DFT results

We ran DFT-r2SCAN on Hf2Ir2Al (space group Immm) and found that its width of hyperbolic range is 0.00 eV and its mean interband ε2 from 800 to 2500 nm is 33.